Computed values

Task: estimate the r²SCAN result for Pd5Al3 (Pbam).
Answer: mass per unit volume 8.91 g/cm3, formation energy with respect to competing phases 0 meV/atom, cohesive energy 4.76 eV atom⁻¹ and total density of states (TDOS) at EF 0.35 per eV per atom
Experiment gives it a density of 9.073 g/cm³ (X-ray).

Q: What does r²SCAN give for YIr2Si2 (I4/mmm)?
A: The heat of formation is -1.18 eV atom⁻¹.

Task: estimate the r2SCAN+rVV10 result for Zn3Te (Pm-3m).
Answer: mass per unit volume 7.07 g/cm3, formation energy with respect to competing phases 572 meV/atom, cohesive energy 1.58 eV atom⁻¹ and total density of states (TDOS) at EF 0.40 per eV per atom

Task: estimate the r²SCAN result for InAlWO6 (P42nm).
Answer: magnetic moment per atom 0.00 μB/atom

Task: estimate the r²SCAN result for Zr3NbFe8 (R3m).
Answer: magnetic moment per atom 1.22 μB/atom

Q: What does r²SCAN give for Zr3Ru3SiP2 (P-62m)?
A: The mass per unit volume is 7.99 g/cm3, the formation energy with respect to competing phases is -41 meV/atom, the cohesive energy is 6.45 eV atom⁻¹ and the total density of states (TDOS) at EF is 0.47 per eV per atom.

Q: What does a learned potential, harmonic, on a structure that the potential relaxed and DFT didn't give for TiFe6Si (P4/mmm)?
A: The frequency of the softest zone-centre optic mode with a machine-learning interatomic potential (negative when imaginary) is 145 cm-1, the MLIP highest zone-center phonon frequency without the non-analytical correction is 340 cm-1, the phonon ω_min over cell-doubling q (ML potential, < 0 if imaginary) is 101 cm-1, the frequency of the most unstable phonon mode with a machine-learned interatomic potential (negative, or 0 if all modes are stable) is 0 cm-1, the highest phonon wavenumber calculated with a machine-learning force field is 340 cm-1 and the average phonon frequency from a machine-learning interatomic potential is 228 cm-1.

Task: estimate the r²SCAN result for KNi2S3 (R-3m).
Answer: static dielectric constant 13.4